Computed values

Calculations on Rb2Cd2F4BrCl (I4mm) (at 0.5 GPa) with PBE0 yield a calculated bandgap of 5.41 eV.
Calculations on alpha-aluminum orthoarsenate ((0001) biaxial strain, ε = +1.5%) with HSE06 yield a calculated bandgap of 6.25 eV.